Computed values

According to r2SCAN-L, Mg3TiRh4 in P4/mmm (+3.6% uniaxial strain along [001], other dimensions held) (remark: doubtful) has an energy relative to the unstrained cell of 9.679 meV/atom.

According to PBEsol, SrCuTeF in P4/nmm (remark: doubtful) has a hole mass (harmonic mean over directions) of 0.450 m_e.

According to r2SCAN, SnBrCl in Cmmm (remark: without LO-TO splitting) has a top optical phonon of 210 cm-1.

According to r2SCAN, MnRuZn₄ in Immm (remark: not the ground state) has a bulk modulus of 135 GPa.

At the vdW-DF2 level, Rb₂AgNbO₄ in I4̄2m shows a calculated smallest direct gap of 1.992 eV.

According to PBEsol, Al2TeO6 in P-31m (+3% biaxial strain in the (11-20) plane) has a volume of 9.7 Å³/atom.

According to LDA, ZrCoGa₅ in P4/mmm (remark: doubtful: it includes the strain energy of another functional's geometry) has an energy of formation of -0.49 eV/atom.

At the optB88-vdW+U level, C₁₄H₂₂CuN₄ in P1̄ (at 0.5 GPa) shows a net moment of 0.02 μB/atom.

According to PBEsol, Co₅Pt₆ in Immm has a longitudinal speed of sound in a polycrystal of 4.518 km/s, a transverse speed of sound in a polycrystal of 2.297 km/s and an elastic Debye temperature of 321.0 K.

According to PET-OMat-S (machine-learned potential), TiPtAg₂ in P2₁/m has a lowest optical phonon at the zone centre (negative if imaginary) of 66.48 cm⁻¹.

At the rVV10 level, α-oxygen in C2/m (started as C2/m) shows a volume of 16.9 Å³/atom.

According to MS2, cubic perovskite lead hafnium oxide has a hole mass (harmonic mean over directions) of 0.460 m_e.

According to TM, MoReTe₄ in Pmmn (remark: doubtful: it includes the strain energy of another functional's geometry) has an energy of formation of -0.13 eV/atom.

At the LDA level, WC-type molybdenum monophosphide shows a density of states within about 0.2 eV of the Fermi level of 0.379 states/eV per atom and a mean Fermi velocity of 6.359 10⁵ m/s.

At the vdW-DF level, ordered Cd₀.₈Mg₀.₂S₀.₂Te₀.₈ in Cm shows a mean electron mass of 0.08 m_e.

At the r2SCAN level, Ba2CuOsO6 in I4/m (-1.5% biaxial strain in the (001) plane) shows a density of states within about 0.2 eV of the Fermi level of 0.634 states/eV per atom, a spin polarisation near the Fermi level of 63.29 % and a largest spin moment on one atom of 1.120 μB.

At the PBEsol level, Ta3Rh in Cmcm shows a bulk modulus of 232 GPa.

At the HSE06 level, Rb2CaMn2Te4 in C2/m (on the lattice of Cs2CaMn2Te4) shows a net moment of 0.00 μB/atom.

At the PET-OMat-S (machine-learned potential) level, HfNbCrN₃ in C2/m (remark: not the ground state) shows a bulk modulus of 251 GPa.

At the r2SCAN level, NpB12 in Fm-3m shows a density of states within about 0.4 eV of the Fermi level of 0.327 states/eV per atom, a spin polarisation near the Fermi level of 66.77 % and a largest spin moment on one atom of 3.431 μB.

At the HSE06 level, BaMoPO₆ in P3̄1c shows a calculated band gap of 2.34 eV.

According to rVV10, C54H58Ge2 in P-1 has a calculated smallest direct gap of 0.734 eV.

According to HSE06, CuAuNiSn₂ in P3m1 has a calculated band gap of 0.00 eV.

According to PBEsol, Mn₃Pb in Pm3̄m (remark: not the ground state) has a net moment of 1.82 μB/atom.